## tetragonal MoTiSr₂O₆ [#87]
r²SCAN results
remark: doubtful
formation energy: -3.05 eV per atom

## rhombohedral SnSiC₂ [#160]
PET-OMAD-S (machine-learned potential) results
formation energy: 0.55 eV per atom

## trigonal PbTaCSn [#156]
GGA-PBEsol results
formation energy: 0.53 eV per atom

## Al6Te2Se3S [Cm]
r²SCAN+rVV10 results
remark: doubtful: it includes the strain energy of another functional's geometry
formation energy: -0.71 eV per atom

## orthorhombic Al₇CoTi₄ [#44]
MACE-MPA-0 (machine-learned potential) results
formation energy: -0.41 eV per atom

## ZnCdGe2O6 [R3]
r²SCAN+D3(BJ) results
remark: doubtful: it includes the strain energy of another functional's geometry
formation energy: -1.74 eV per atom

## tetragonal Sn₂LaKO₆ [#123]
MACE-MPA-0 (machine-learned potential) results
formation energy: -2.27 eV per atom

## monoclinic Sn₂CoFe [#10]
GGA-PBE results
formation energy: -0.03 eV per atom